compound, space group, system, method, calculated energy band gap [eV]
tetragonal ordered Hf0.5Zr1.5Au, P4mm, "(110) surface, 9.2 Å thick", DFT-HSE06, 0.00
tetragonal LaPt2SnP, P4/nmm, "(110) surface, 4.5 Å thick", DFT-HSE06, 0.00